Computed values

CaBiF6 (R-3), (01-12) surface by r2SCAN -> surface energy 0.33 J/m2
CaPt3Si (P4mm, no. 99) by r2SCAN -> formation energy -1.01 eV/atom
Mn2Fe3Ni3 (P-4m2, no. 115) by r2SCAN -> formation energy -0.10 eV/atom
Zn3In20SnO32 (P-43m) by r²SCAN+rVV10 -> formation energy -1.74 eV/atom
SnGe3B12 (Ima2, no. 46) by HSE06 -> formation energy 0.04 eV/atom
Li4H(0001) surface (R-3m, no. 166) by r2SCAN -> surface energy 0.68 J/m2
VWTc2(331) surface (Fm-3m, no. 225) by PBEsol -> work function 4.52 eV
Cu3SeS2 (Imm2), start: PBEsol by G₀W₀@PBEsol -> lifetime of holes at 2 eV by G0W0 from PBEsol 2.4 fs, inelastic mean free path of holes at 2 eV by G0W0 from PBEsol 0.5 nm, inelastic mean free path of electrons at 5 eV by G0W0 from PBEsol 3.4 nm
MgBe7Te8 (C2, no. 5), gap: HSE06, wavelength: 635, thickness: 500 by r²SCAN with spin-orbit coupling, by independent particles and with the shift to HSE06's gap, where absorption reaches 1 per μm (remark: 1.25 eV above the gap) -> photon energy at which absorption reaches 1 per μm with spin-orbit coupling 3.70 eV
KCu2ScB2S6 (P-3, no. 147) by HSE06 (remark: without LO-TO splitting) -> highest zone-center phonon frequency 848 cm-1
CuBeF4 (C2/c, no. 15) by r²SCAN+U -> computed least direct gap 3.36 eV
LaMoO3 (Pnma, no. 62), temperature: 300 by Boltzmann equation in the hybrid HSE06 (remark: without scattering by spins) -> mean lattice thermal conductivity at 300 K by the Boltzmann equation in HSE06 5.34 W/(m K), lattice thermal conductivity in its worst direction at 300 K by the Boltzmann equation in HSE06 4.93 W/(m K), ratio of the best direction's lattice thermal conductivity to the worst's at 300 K by the Boltzmann equation in HSE06 1.15
Re6IrB3 (P63mc, no. 186) by r2SCAN -> volume 11.9 Å³/atom
FeThTe (F-43m, no. 216), no spin by r2SCAN -> volume 22.6 Å³/atom
Na8PdGa (P4/nmm, no. 129) by r2SCAN -> formation energy -0.11 eV/atom
InAs (Pa-3, no. 205), temperature: 300, grain: 50 by Boltzmann equation in PET-MAD, on a structure that the potential relaxed and DFT didn't -> mean lattice thermal conductivity in grains of 50 nm at 300 K by the Boltzmann equation in a learned potential 2.63 W/(m K)